Calculated properties

| Compound | Space group | Method | Formation energy [eV per atom] |
|---|---|---|---|
| Rb3TaS4 | I-43m | PET-OMat-S (machine-learned potential) | -1.25 |
| Hf5TaNbC3 | P3m1 | GGA-PBEsol | -0.46 |
| Zr3NbAl2C2 | P3m1 | N12 | -0.69 |
| CaBi2NbO6 | R3 | SevenNet-l3i5 (machine-learned potential) | -1.95 |